Computed values

HSE06 run on TiGe2O6 in C2/c, monoclinic finished: computed band gap = 4.94 eV
r2SCAN run on Sn3GeS4Se4, freestanding sheet finished: computed band gap = 0.87 eV
HSE06@PBE run on Be5CdO6 in Cm finished: computed band gap = 4.20 eV
HSE06@PBE run on Pb5S4Te in I4/m, tetragonal, (110)-oriented surface, film thickness 6.7 Å finished: computed band gap = 1.30 eV
HSE06@PBE run on ReAg2Cl6 in R-3, rhombohedral finished: computed band gap = 2.29 eV
HSE06@PBE run on CO2 in P3_221, trigonal, (0001)-oriented surface, film thickness 4.6 Å finished: computed band gap = 7.67 eV
PBEsol run on GeBi2Te4 in R-3m, rhombohedral finished: computed band gap = 0.49 eV; vs experiment: band gap 0.23 eV
optB88-vdW run on Nb2C in Pnma, orthorhombic, (100)-oriented surface, film thickness 10.9 Å finished: computed band gap = 0.00 eV; vs experiment: bulk NbC0.5 (alloy, orthorhombic): band gap 0 eV (a metal, no gap)